{"compound": "monoclinic ordered AlAs₀.₈₇₅Sb₀.₁₂₅", "space_group": "#8", "system": "lead-for-aluminum substitution (site 5 of 8), 1 of 16 replaced", "method": "HSE06", "calculated gap between the highest occupied and lowest unoccupied levels [eV]": 0.000}
{"compound": "orthorhombic SrHfO₃", "space_group": "#63", "system": "rhodium-for-strontium substitution (4-fold site), 1 of 8 replaced", "method": "r2SCAN+D3(BJ)-ATM", "calculated gap between the highest occupied and lowest unoccupied levels [eV]": 1.329}
{"compound": "monoclinic GaAl₂As₃", "space_group": "#6", "system": "neutral aluminum-on-arsenic antisite defect (site 6 of 6), 24-atom host supercell", "method": "optB88-vdW", "calculated gap between the highest occupied and lowest unoccupied levels [eV]": 0.000}
{"compound": "ZrVO4", "space_group": "C2/m", "method": "LDA", "calculated gap between the highest occupied and lowest unoccupied levels [eV]": 0.182}
{"compound": "rhombohedral ordered Mg₀.₅Cd₀.₅Te", "space_group": "#160", "system": "gallium-for-magnesium substitution (site 1 of 2), 1 of 8 replaced", "method": "HSE06", "calculated gap between the highest occupied and lowest unoccupied levels [eV]": 0.000}
{"compound": "wurtzite ZnSe", "space_group": "#186", "system": "iron-for-zinc substitution, 25% Fe doping", "method": "HSE06", "remark": "doubtful: the run may have ended in a false, metastable or unconverged electronic or spin state", "calculated gap between the highest occupied and lowest unoccupied levels [eV]": 0.000}
{"compound": "triclinic InGaBAs₃", "space_group": "#1", "system": "neutral vacancy on the indium sublattice (site 2 of 2), 24-atom host supercell", "method": "PBEsol", "calculated gap between the highest occupied and lowest unoccupied levels [eV]": 0.000}
{"compound": "hexagonal CsZnAs", "space_group": "#187", "system": "neutral vacancy on the zinc sublattice, 36-atom host supercell", "method": "HSE06", "calculated gap between the highest occupied and lowest unoccupied levels [eV]": 0.229, "largest single-site spin moment (m_max) [μB]": 0.231}
{"compound": "monoclinic Bi₈Te₃", "space_group": "#12", "method": "HSE03", "calculated gap between the highest occupied and lowest unoccupied levels [eV]": 0.050}
{"compound": "rhombohedral Mo₃Te₄", "space_group": "#148", "method": "HSE06", "remark": "doubtful", "calculated gap between the highest occupied and lowest unoccupied levels [eV]": 0.137}
{"compound": "tetragonal Sc₂Rh₅AlB₂", "space_group": "#127", "system": "neutral rhodium-on-aluminum antisite defect, 40-atom host supercell", "method": "optB88-vdW", "calculated gap between the highest occupied and lowest unoccupied levels [eV]": 0.000}
{"compound": "Rb2KMnF6", "space_group": "I4/m", "method": "HSE06", "calculated gap between the highest occupied and lowest unoccupied levels [eV]": 3.745, "largest single-site spin moment (m_max) [μB]": 3.473}
{"compound": "trigonal Cd₃Hg₃SeTe₅", "space_group": "#156", "method": "AM05", "calculated gap between the highest occupied and lowest unoccupied levels [eV]": 0.000}
{"compound": "chalcopyrite CuInSe2", "space_group": "I-42d", "system": "Sb substituting for In, 25% Sb", "method": "LDA (VWN)", "calculated gap between the highest occupied and lowest unoccupied levels [eV]": 0.000}
{"compound": "tetragonal Y₃Sc₂InN₆", "space_group": "#99", "system": "neutral vacancy on the yttrium sublattice (site 2 of 3), 48-atom host supercell", "method": "r2SCAN+D3(BJ)", "remark": "doubtful: the moment doesn't fit the electron count, so bands are partly filled on this k-mesh", "calculated gap between the highest occupied and lowest unoccupied levels [eV]": 0.000}
{"compound": "rhombohedral In₇PAs₄Sb₂", "space_group": "#160", "method": "HISS", "calculated gap between the highest occupied and lowest unoccupied levels [eV]": 0.000}
{"compound": "B20 RuGe", "space_group": "#198", "system": "zirconium-for-ruthenium substitution, 1 of 16 replaced", "method": "HSE03", "calculated gap between the highest occupied and lowest unoccupied levels [eV]": 0.000}
{"compound": "rhombohedral ScIn₂CrO₆", "space_group": "#146", "system": "tin-for-indium substitution (site 2 of 2), 1 of 8 replaced", "method": "PBEsol", "calculated gap between the highest occupied and lowest unoccupied levels [eV]": 0.000}
{"compound": "kesterite Cu2ZnSnSe4", "space_group": "I-4", "system": "Ge substituting for Sn, 1 in 4", "method": "r2SCANh", "calculated gap between the highest occupied and lowest unoccupied levels [eV]": 0.692}
{"compound": "monoclinic Cd₂Hg₄Se₃Te₃", "space_group": "#8", "system": "neutral selenium-on-tellurium antisite defect (next to 1 Cd and 3 Hg), 36-atom host supercell", "method": "r2SCAN+D3(BJ)", "calculated gap between the highest occupied and lowest unoccupied levels [eV]": 0.020}
{"compound": "trigonal SnBi₄S₇", "space_group": "#164", "system": "arsenic-for-sulfur substitution (site 2 of 4), 1 of 21 replaced", "method": "optB86b-vdW", "calculated gap between the highest occupied and lowest unoccupied levels [eV]": 0.000}
{"compound": "hexagonal MoTe₂", "space_group": "#187", "system": "antimony-for-molybdenum substitution (site 2 of 3), 1 of 12 replaced", "method": "r2SCAN+rVV10", "calculated gap between the highest occupied and lowest unoccupied levels [eV]": 0.000}
{"compound": "tetragonal ordered InAs₀.₈₇₅Sb₀.₁₂₅", "space_group": "#121", "method": "rev-vdW-DF2", "calculated gap between the highest occupied and lowest unoccupied levels [eV]": 0.000}
{"compound": "orthorhombic ordered In₀.₈₇₅Ga₀.₁₂₅As", "space_group": "#35", "system": "neutral indium-on-arsenic antisite defect (site 1 of 4), 32-atom host supercell", "method": "LDA", "calculated gap between the highest occupied and lowest unoccupied levels [eV]": 0.000}